When Ca<sub>3</sub>Hg<sub>3</sub>AsP<sub>2</sub> (space group No. 174) is calculated with revPBE+D3(BJ) (remark: doubtful: it includes the strain energy of another functional's geometry), the ΔH<sub>mix</sub> relative to CaHgAs (P-62m) and CaHgP (P-62m) is 0.835 meV per atom.